First-principles data

N12 gives the (11$\bar{2}$0) face of RbBrF$_{2}$ (space group R$\bar{3}$m) (6.8 Å thick) an E$_{vac}$ − E$_{CBM}$ of 2.66 eV. HSE06 hybrid DFT predicts that the (100) face of Cd$_{3}$Hg$_{2}$SeTe$_{4}$ (space group Imm2) (9.1 Å thick) has an E$_{vac}$ − E$_{CBM}$ of 3.97 eV.